compound; case; theory; remark; result
surface-fluorinated β-Ga2O3(010), 11.6 F nm⁻²; ligand transfer F* + SiBr(CH3)3 → Br* + SiF(CH3)3, which hands Br to a top Ga atom (originally bonded to 3 F and 2 O), 1.37 nm² surface cell; r²SCAN+rVV10; "not checked against measurements; the surface is metastable, as it has a lower form"; energy of the most strongly bound state found relative to the separated reactants -2.20 eV
GaF3(01-12) at its fivefold site; ligand transfer F* + GeCl4 → Cl* + GeFCl3, which hands Cl to a top Ga atom (originally bonded to 5 F), 2.01 nm² cell; RPBE//r²SCAN+rVV10; not checked against measurements; energy of the most strongly bound state found relative to the separated reactants -0.13 eV
a-SiO2 with 4.1 F/nm²; ligand transfer F* + Al(C2H5)3 → C2H5* + AlF(C2H5)2, which hands C2H5 to a top Si atom (originally bonded to 3 O and 1 F), 1.45 nm² surface cell; RPBE//r²SCAN+rVV10; "not checked against measurements; one patch of a glass that a learned potential made; the surface is metastable, as it has a lower form"; "energy of the most strongly bound state found relative to the separated reactants -0.40 eV; reaction energy from the deepest bound state found to the separated products -0.35 eV"
amorphous AlOF; ligand transfer F* + AlH(CH3)2 → H* + AlF(CH3)2, which hands H to a top Al atom (originally bonded to 4 F and 2 O), 1.39 nm² surface cell; RPBE//r²SCAN+rVV10; "not checked against measurements; one site of one small amorphous model; the starting site has a lower form"; energy of the most strongly bound state found relative to the separated reactants -1.06 eV
fluorinated α-Al2O3(0001), with 10.2 F per nm²; ligand transfer F* + Al(CH3)3 → CH3* + AlF(CH3)2, which hands CH3 to a top Al atom (originally bonded to 2 O and 2 F), 1.37 nm² cell; rev-vdW-DF2//r²SCAN+rVV10; "not checked against measurements; the starting site has a lower form"; "energy of the most strongly bound state found relative to the separated reactants -2.20 eV; reaction energy from the deepest bound state found to the separated products 1.72 eV"
surface-fluorinated bixbyite In2O3(111) (F coverage: 3.4 atoms/nm²); ligand transfer F* + HBr → Br* + HF, which hands Br to a top In atom (originally bonded to 3 O and 3 F), 1.78 nm² surface cell; ωB97M-V//r²SCAN+rVV10; not checked against measurements; "energy of the most strongly bound state found relative to the separated reactants -1.88 eV; reaction energy from the deepest bound state found to the separated products 1.01 eV"
InF3(01-12); ligand transfer F* + SiCl(CH3)3 → Cl* + SiF(CH3)3, which hands Cl to a top In atom (originally bonded to 6 F), 1.17 nm² cell; RPBE//r²SCAN+rVV10; not checked against measurements; "energy of the most strongly bound state found relative to the separated reactants -0.33 eV; reaction energy from the deepest bound state found to the separated products -0.23 eV"
β-ZrF4(100) with one added ZrF4 unit; "ligand transfer F* + AlCl(CH3)2 → Cl* + AlF(CH3)2, which hands Cl to the added Zr atom (originally bonded to 6 F; already with 1 Cl in place of as many F), 1.54 nm² cell"; ωB97M-V//r²SCAN+rVV10; not checked against measurements; "energy of the most strongly bound state found relative to the separated reactants -1.78 eV; reaction energy from the deepest bound state found to the separated products 2.08 eV"
ScF3(100) (5-fold-coordinated site); ligand transfer F* + Hacac → acac* + HF, which hands acac to a top Sc atom (originally bonded to 5 F), 1.62 nm² surface cell; rev-vdW-DF2//r²SCAN+rVV10; not checked against measurements; "energy of the most strongly bound state found relative to the separated reactants -1.94 eV; reaction energy from the deepest bound state found to the separated products 1.23 eV"
MgF2 (110); ligand transfer F* + AlCl(CH3)2 → Cl* + AlF(CH3)2, which hands Cl to a top Mg atom (originally bonded to 5 F), 1.58 nm² surface cell; RPBE//r²SCAN+rVV10; not checked against measurements; energy of the most strongly bound state found relative to the separated reactants -0.86 eV
CdF2 (111); ligand transfer F* + AlCl(CH3)2 → Cl* + AlF(CH3)2, which hands Cl to a top Cd atom (originally bonded to 7 F), 1.50 nm² surface cell; RPBE//r²SCAN+rVV10; not checked against measurements; "energy of the most strongly bound state found relative to the separated reactants -1.59 eV; reaction energy from the deepest bound state found to the separated products 0.85 eV"